## IrCo<sub>2</sub>Cu<sub>2</sub>Al<sub>5</sub> intermetallic in C2/m, monoclinic, (010)-oriented surface, 4.0 Å slab
PBEsol results
surface energy: 1.9 J/m²

## hafnium titanium nitride (HfTi<sub>2</sub>N<sub>2</sub>) in Immm, orthorhombic, (100)-oriented surface, 4.6 Å slab
r2SCAN results
surface energy: 3.0 J/m²

## calcium gold aluminum silicide (Ca<sub>2</sub>Au<sub>3</sub>Al<sub>4</sub>Si<sub>2</sub>) in Cmmm, orthorhombic, (110)-oriented surface, 4.1 Å slab
r2SCAN results
surface energy: 1.1 J/m²

## Ti<sub>5</sub>TaRu<sub>6</sub> intermetallic in Immm, orthorhombic, (001)-oriented surface, 6.5 Å slab
PET-OMat-S (machine-learned potential) results
surface energy: 2.4 J/m²

## strontium telluride (Sr<sub>4</sub>Te<sub>3</sub>) in R-3m, rhombohedral, (10-11)-oriented surface, 11.9 Å slab
r²SCAN+SOC results
remark: doubtful: it includes the strain energy of another functional's geometry
surface energy: 0.8 J/m²

## La<sub>2</sub>PdAl<sub>6</sub> intermetallic in P-3m1, trigonal, (10-10)-oriented surface, 10.5 Å slab
PET-OMAD-S (machine-learned potential) results
surface energy: 0.9 J/m²

## (11-20)-oriented SrRhO<sub>6</sub>At surface in P312, trigonal, 5.4 Å slab
HSE06 results
surface energy: 0.6 J/m²

## (11-20)-oriented La<sub>2</sub>Ag<sub>2</sub>SiSn surface in P3m1, trigonal, 4.6 Å slab
r2SCAN results
remark: doubtful: it includes the strain energy of another functional's geometry
surface energy: 1.0 J/m²